Calculated properties

rMS-RPBEl predicts that a SrCa2MgAu4(10-10) slab [R-3m] (7.2 Å film) has a WF of 2.44 eV.
PBEsol predicts that a Hf2ZnC(001) slab [Cmcm] (8.9 Å film) has a WF of 4.03 eV.
r²SCAN+D3(BJ) predicts that a sheet of TiVPtSe6 [Cm] (2 layers) has a WF of 5.41 eV.
r²SCAN+SOC gives a MgScAu2Si2(11-20) slab [P-6m2] (4.2 Å film) a WF of 4.37 eV.
r²SCAN+rVV10+SOC predicts that a NbCoGe(001) slab [Pnma] (14.2 Å film) has a WF of 4.13 eV.
r²SCAN gives a Hf6In5Sb(010) slab [Cmmm] (6.6 Å film) a WF of 4.04 eV.
LDA predicts that a Nb2VMo(110) slab [Fm-3m] (11.2 Å film) has a WF of 4.79 eV.
BLYP predicts that the (100) surface of Y2ScAu2 [P4/mbm] (11.9 Å film) has a WF of 2.36 eV.
r²SCAN predicts that a Sc6PAs5(010) slab [C2/m] (11.4 Å film) has a WF of 4.26 eV.
mBEEF predicts that an atomically thin sheet of NbW2S5Te [Cm] (2 layers) (remark: doubtful) has a WF of 5.52 eV.
r²SCAN gives an YHf2N3(11-20) slab [P-3m1] (8.1 Å film) a WF of 2.98 eV.
PBEsol predicts that a Ca3Ag3AsSb2(10-10) slab [P-62m] (12.7 Å film) (remark: doubtful) has a WF of 3.04 eV.